Computed values

gaseous Si(vinyl)4, name: tetravinylsilane
functional: B2GP-PLYP-D3(BJ)//ωB97X-D3(BJ)
remark: not checked against measurements
vertical IP: 9.71 eV
adiabatic ionization potential with rearrangement of the cation: 7.60 eV

aqueous Si-Si bond oxidation reaction SiH2(SiH3)-SiH3 + H2O2 (cluster model of silicon), reactants plus 3 explicit H2O, etchant conc. 1 M, multistep oxidative route
functional: LC-ωPBE-D3(BJ)/SMD//B3LYP-D4
remark: this method missed its lab check; the change with temperature is unreliable
common logarithm of the transition-state theory (TST) rate per bond per second in 1 molar etchant at 80 °C: -11.5

bare Ru(0001), tetrakis(dimethylamido)zirconium adsorbed, 1.01 nm² cell, gas at 10 Pa
functional: transition-state theory on r²SCAN+rVV10
remark: crowded by its periodic images
log10(θ) at adsorption-desorption equilibrium for the intact molecule, 250 °C, reactions ignored: 0.0

gas-phase DI channel e⁻ + MoS2 → 2e⁻ + MoS⁺ + S
functional: CCSD(T)//ωB97X-D3(BJ)
remark: not checked against measurements; some of this molecule's thresholds have a large triples correction; spin-contaminated
thermochemical threshold at 0 K: 11.98 eV

GeCl2I⁺ + I dissociation pathway of isolated GeCl2I2⁺
functional: ωB97M-V//ωB97X-D3(BJ)
remark: not checked against measurements
ΔE_diss(0 K): 0.90 eV

non-crystalline InGaZnO4, In atom (bonded to 6 O; 3.38 Å from the defect) at an O vacancy holding one H (charge +1; as H on metal; the missing O was bonded to 1 In, 1 Ga and 1 Zn; nearest metals In at 1.9 Å, Ga at 2.3 Å, Zn at 2.4 Å, In at 2.8 Å and In at 3.4 Å)
functional: r2SCAN
remark: such values missed their lab check, which had only other elements; a learned potential made the glass
¹¹⁵In quadrupolar coupling constant C_Q: -207 MHz
asymmetry parameter η of the electric field gradient tensor: 0.48

rutile tin dioxide, complex formed by interstitial hydrogen and a nitrogen dopant on an oxygen site, charge +1, spin 1/2, about Cs symmetry, nucleus: H with 1 O at 0.98 Å, part of the defect, 3.05 Å from the atom with the most spin
functional: HSE06
remark: a lower, rearranged state exists
¹H Fermi contact coupling: 0.65 MHz
electron–nuclear dipolar coupling A_dip of ¹H (A∥ = A_iso + 2A_dip): 2.49 MHz
N↑ − N↓ in the atom's Voronoi cell: 0.000 electrons

fluorinated (0001)-oriented alpha-phase Al2O3, fluorine areal density 15.3×10¹⁴ cm⁻², reaction Al* + 3 F* + 2 CH3OH(g) → Al vacancy + AlF(OCH3)2(g) + 2 HF(g) at a top Al atom (originally bonded to 3 O and 3 F), periodic surface cell, 1.37 nm² in area
functional: rev-vdW-DF2//r²SCAN+rVV10
remark: r2SCAN+rVV10 missed its lab check on which materials etch
overall reaction energy per atom removed: 4.97 eV

silicon, complex formed by substitutional carbon and substitutional gold, charge 0, Cs but nearly C3v symmetry, local vibrational mode: the 2nd highest of 2
functional: HSE06 at r²SCAN's lattice
harmonic wavenumber for a supercell of 64 lattice sites with single-k-point sampling: 648 1/cm

PtCu3 in Pm-3m
functional: LAK
remark: not checked against measurements
specific Sharvin conductance, (001) plane: 0.804 ×10¹⁵ S/m²
specific Sharvin conductance, (110) plane: 0.875 ×10¹⁵ S/m²
specific Sharvin conductance, (111) plane: 0.881 ×10¹⁵ S/m²
⟨G/A⟩ in the ballistic limit, averaged over all plane normals: 0.853 ×10¹⁵ S/m²

neutral O atom interacting with a neutral S atom in vacuum, lowest-energy state found, zero impact parameter, as a function of c.m. collision energy
functional: scalar-relativistic LDA
remark: not checked against measurements
distance of closest approach r_0 at E = 1000 eV: 0.3292 angstrom
distance of closest approach r_0 at E = 3000 eV: 0.1993 angstrom

neutral S atom interacting with a neutral As atom in vacuum, lowest electronic state found, relative to the separated-atom limit
functional: scalar-relativistic Hartree-Fock
remark: not checked against measurements
interaction energy ΔE_int at 0.2 Å: 9934.3 eV
interaction energy ΔE_int at 0.25 Å: 6153.1 eV
interaction energy ΔE_int at 0.3 Å: 3977.3 eV
interaction energy ΔE_int at 0.35 Å: 2698.5 eV
interaction energy ΔE_int at 0.4 Å: 1915.5 eV
interaction energy ΔE_int at 0.45 Å: 1412.5 eV

AuCu3-type Pd3La, structure optimized with r2SCAN
functional: LAK + Boltzmann transport with a constant mean free path
remark: the same calculation in r2SCAN missed its lab check
apparent carrier concentration from the magnitude of the mean Hall coefficient at 295 K: 5.06 ×10²² cm⁻³
295 K Hall mobility per nm of MFP: 0.652 cm² V⁻¹ s⁻¹

interstitial hydrogen near the interfaces of a HfO2/SiO2 bilayer dielectric on Si(110), 1.7 Å into the amorphous SiO2 from interface 4, the lower (110) face of Si against SiO2, bonded to 1 O at charge +1, bonded to 2 Hf at charge -1, Fermi level at the VBM of Si, against H2 molecules
functional: HISS
remark: one site in one model; the H stays a proton, with its electrons on the stack's own atoms; a charge may be bound only by the small cell; not checked against measurements
E^f (q = 0): 1.98 eV

OH- and NH-terminated β-Si3N4(0001) (6.0 OH/nm², 6.0 NH/nm²), bis(tert-butylimido)bis(dimethylamido)molybdenum adsorbed, 1.50 nm² of surface per supercell
functional: transition-state theory on rev-vdW-DF2//r²SCAN+rVV10
remark: not checked against measurements; the slab has a lower form
activation energy of non-dissociative desorption at 250 °C (Arrhenius): 0.90 eV
log10[k_des,mol (s⁻¹)] at 150 °C: 9.5
log10[k_des,mol (s⁻¹)] at 250 °C: 11.6
log10[k_des,mol (s⁻¹)] at 350 °C: 13.0

H-passivated Si0.5Ge0.5(100)-2×1 surface with one H atom per dimer atom, band of the Si-H stretch of SiH bonded to two Ge and Si (one mode per cell) at the reacting site after the step Si-H* + Hf(NMe2)4 → Si-Hf(NMe2)3* + HNMe2, computational cell 1.2 nm² in area
functional: PBEsol
remark: one random arrangement of the alloy; the product may have lower forms
mean bond distance of the stretching bonds: 1.510 angstrom

CF3C(O)2CC(CF3)O adsorbed on the Rh(211) surface
functional: optB88-vdW//rev-vdW-DF2
remark: the same calculation in rev-vdW-DF2 missed its lab check
formation energy with H2O(g), CH4(g), HF(g) and H2(g) as reference species: 9.27 eV

1T-RhTe2 in P-3m1, r2SCAN structure
functional: LAK
remark: without dispersion, so weakly bound layers or chains may lie too far apart
specific Sharvin conductance, (0001) plane: 0.423 ×10¹⁵ S/m²
specific Sharvin conductance, (10-10) plane: 0.594 ×10¹⁵ S/m²
specific Sharvin conductance, (11-20) plane: 0.592 ×10¹⁵ S/m²
specific Sharvin conductance, (10-11) plane: 0.548 ×10¹⁵ S/m²

gaseous ZnEt(NMe2), name: (dimethylamido)(ethyl)zinc
functional: ωB97X-D3(BJ)
Hirshfeld partial charge on zinc: 0.50 e
Hirshfeld fragment charge of C2H5: -0.21 e
Hirshfeld partial charge of the N(CH3)2 ligand: -0.29 e

(001)-oriented polar orthorhombic Hf0.5Zr0.5O2 (space group Pca2_1) between short-circuited (110)-oriented molybdenum electrodes, 8 cation planes thick, ordered alloy, bcc Mo strained to fit the film, abrupt single-domain model, polarization counted from cubic fluorite, with 1 O removed for each outermost cation at its top interface
functional: TASK on r²SCAN+rVV10 geometries
remark: not checked against measurements; such voltages were far off in lab checks, mostly with the wrong sign
built-in voltage (Φ_Bn,top − Φ_Bn,bottom)/q at D = 0: -0.78 V

bare m-HfO2(-111) surface, O atom (in C2H3O2; bonded to C, and to Hf of the surface; one of 2 alike) of reacted acetic acid (split into C2H3O2 (on Hf) and H (on O)), adsorbed at an areal density of 0.76/nm²
functional: r²SCAN on r²SCAN+rVV10 geometries
remark: other products may be lower
ground-state QTAIM charge of O: -1.25 e
net Bader charge of the core-ionized oxygen atom, core-hole charge included: -0.72 e
gain in QTAIM electron population of the adsorbate due to the core hole (exaggerates the charge transfer): 0.21
difference between the highest and lowest initial-state O 1s shifts of like atoms: 0.12 eV

pre-reaction complex of the gas-phase protolysis WCl5 + N2H4 → W(NH2NH)Cl4 + HCl, doublet spin state
functional: PW6B95-D3(BJ)//ωB97X-D3(BJ)
remark: not checked against measurements; strong spin-orbit coupling is left out
relative enthalpy ΔH at 298 K (isolated reactants taken as zero): -122.9 kJ/mol

wurtzite AlN with Ca on 4.17% of the cation sites and Ti on 4.17% of the cation sites, stress-free, one quasi-random Al44Ca2Ti2N48 cell
functional: HSE06
remark: not checked against measurements
lattice constant a: 3.142 angstrom
unit-cell dimension along the c axis: 4.994 angstrom

the gas-phase dissociative ionization e⁻ + BOI → BI + O⁺ + 2 e⁻
functional: r²SCAN-D4//ωB97X-D3(BJ)
remark: not checked against measurements
thermochemical threshold at 0 K: 22.32 eV